r2SCAN on HSE06 geometries run on diamond-cubic Ge [Fd-3m], N on Ge's site next to a vacancy of Ge, at the measured lattice, charge -2, spin 1/2, about Cs symmetry, nucleus: Ge with 4 Ge at 2.45 to 2.47 Å, 4.32 Å from the atom with the most spin, mean of 2 alike (remark: probably depends on the cell's size; sensitive to the k-mesh; the isotropic part lacks core polarization) finished: isotropic hyperfine coupling A_iso of the ⁷³Ge nucleus = -4.86 MHz, b(⁷³Ge) (hyperfine tensor with A∥ = a + 2b) = -1.00 MHz